1. diffusion of Ge along the fcc Rh Σ5 (210)[001] symmetric tilt GB: DFT (PBEsol) (remark: the same calculation in r2SCAN missed its lab check) activation energy for diffusion along [001] (including any defect formation energy) 1.84 eV
2. diffusion of boron in bulk iridium: RPBE (remark: the same calculation in r2SCAN missed its lab check) Arrhenius activation energy for diffusion, including any point-defect formation term 2.26 eV
3. S transport along the (112̄1)/[11̄00] symmetric tilt grain boundary in hexagonal close-packed Ru: r2SCAN meta-GGA (remark: this method missed its lab check) activation energy for diffusion along [11̄00] (including any defect formation energy) 2.91 eV, activation energy for diffusion along [112̄6̄] (including any defect formation energy) 3.05 eV, change in diffusion activation energy from bulk to boundary (direction of lowest activation energy) -0.09 eV, segregation-corrected activation energy difference, Qgb + E_seg − Q_bulk (easiest direction) -1.49 eV